Calculated properties

* stannite SnZnCu2S4, Mn_Cu, 25% Mn doping: WC (remark: doubtful: the moment doesn't fit the electron count, so bands are partly filled on this k-mesh) total spin magnetic moment of the cell 4.375 μ_B, highest spin magnetic moment among all atomic sites 4.157 μ_B